Computed values

Task: estimate the r2SCAN+rVV10 result for one Ne atom in non-crystalline TiO$_2$ (single-cell bottleneck in a ring containing 5 titanium and 5 oxygen atoms, center-to-nearest-atom distance 1.64 Å in the pristine glass, closest approach 2.23 Å between Ne and O, evaluated at the transition state) (remark: a learned potential made the glass).
Answer: Bader charge of Ne -0.05 e, largest displacement of an atom of the glass 0.59 Å and strain energy of the glass 0.54 eV

Q: What does r2SCAN+rVV10 give for one Ne atom in non-crystalline SiO$_2$ (lowest-energy interstitial site of one cell, centre 2.87 Å from the nearest pristine host atom, shortest contact with the host Ne···O 2.88 Å, static configuration) (remark: a learned potential made the glass)?
A: The Bader charge of Ne is -0.02 e, the largest displacement of an atom of the glass is 0.02 Å and the strain energy of the glass is 0.00 eV.